DFT results

Crystal  Symmetry  Case  Method  Result
Zn5SeS4  I-4m2  (100) surface  DFT (r2SCAN)  E_surf 0.51 J/m²
MgVO3  Cmcm, #63  -  r²SCAN+U  calculated density 2.95 g/cm³; energy relative to competing phases -1 meV atom⁻¹